Calculated properties

A defect pair of carbon substituting for oxygen and lanthanum substituting for hafnium in baddeleyite-type HfO2 (charge +3, at a 3-fold site of O, C1 symmetry, atom: the defect's C, with 2 O and 2 Hf as neighbours) was studied in r2SCAN, where its Einstein frequency along the stiffest axis (all other atoms fixed) equals 1085 1/cm, its single-atom vibrational frequency along the axis of intermediate stiffness with all other atoms frozen equals 999 1/cm and its lowest principal Einstein frequency of the atom with the rest of the lattice held fixed equals 518 1/cm.

Within r2SCAN, a defect pair of boron substituting for germanium and a silicon-site vacancy in zinc blende GeSi (an ordered alloy, charge +1, C3v symmetry, atom: the defect's B, with 3 Si as neighbours) is found to have an Einstein frequency along the stiffest axis (all other atoms fixed) of 612 1/cm, a single-atom vibrational frequency along the axis of intermediate stiffness with all other atoms frozen of 612 1/cm and a lowest principal Einstein frequency of the atom with the rest of the lattice held fixed of 361 1/cm.

Within r2SCAN, C on N's site next to Ti on Al's site in wurtzite AlN [P63mc] (charge -1, Cs symmetry, atom: the defect's C, with 3 Al and 1 Ti as neighbours) is found to have an Einstein frequency along the stiffest axis (all other atoms fixed) of 772 1/cm, a single-atom vibrational frequency along the axis of intermediate stiffness with all other atoms frozen of 754 1/cm and a lowest principal Einstein frequency of the atom with the rest of the lattice held fixed of 698 1/cm.

Magnesium substituting for zirconium in m-O2Zr (charge -2, C1 symmetry, atom: the defect's Mg, with 7 O as neighbours) was studied in HSE06 at r²SCAN's lattice, where its Einstein frequency along the stiffest axis (all other atoms fixed) equals 308 1/cm.